DFT results

HISS gives AlCuRuPt (P4_2/mmc, no. 131) (at the lattice parameters of PtAgCuAl) a density of states within about 0.2 eV of the Fermi level of 0.670 states/eV per atom.
HSE predicts that Ag3LiY2Ba2 (I4mm, no. 107) (uniaxial [001] strain of -1.5%) has a density of states within about 0.2 eV of the Fermi level of 0.749 states/eV per atom, an energy relative to the unstrained cell of 0.978 meV/atom and a uniaxial stress, positive in tension of -0.801 GPa.